Calculated properties

An O atom (bonded to H and S; donating an H bond to O) of intact adsorbed MeSO3H on dried non-crystalline SiO2 with strained, surface-exposed Si and free OH at an areal density of 1.4 nm⁻² (coverage 0.69 per nm²) was studied in r2SCAN on r2SCAN+rVV10 geometries (remark: one small patch, and a learned potential made the glass; the surface is metastable, as it has a lower form; at best metastable, as a reacted form is lower), where its ground-state Bader charge of O equals -1.35 e, its O Bader charge (core-hole state, incl. hole charge) equals -0.82 e and its adsorbate Bader electron gain in the core-hole state (overstates charge transfer) equals 0.13.
A surface O atom (bonded to Hf, and to Hf of the adsorbate; accepting an H bond from O; level with the adsorbate-free surface's top heavy atom) beside the adsorbed product of the step O-H* + HfCp2Cl2 → O-Hf(C5H5)2Cl* + HCl on hydroxylated monoclinic HfO2(-111), with 2.3 terminal OH and 2.3 bridging OH per nm² (coverage 0.76 per nm²) was studied in r2SCAN on r2SCAN+rVV10 geometries (remark: the product may have lower forms), where its ground-state Bader charge of O equals -1.24 e and its O Bader charge (core-hole state, incl. hole charge) equals -0.76 e.
Within DFT-r2SCAN, substitutional Cl on the O site adjacent to an O self-interstitial in α-Al2O3 (R-3c, #167) (charge +1) is found to have a Bader effective charge of an individual O atom at a distance of 2.5 Å from the defect center of -1.66 e, a Bader effective charge of an individual O atom at a distance of 2.8 Å from the defect center of -1.67 e, a Bader effective charge of an individual O atom at a distance of 2.9 Å from the defect center of -1.65 e, an Al Bader charge (mean of 3 atoms, 3.0 Å from defect centre) of 2.50 e, a Bader effective charge of an individual Al atom at a distance of 3.1 Å from the defect center of 2.52 e and a Bader effective charge of an individual O atom at a distance of 3.2 Å from the defect center of -1.67 e.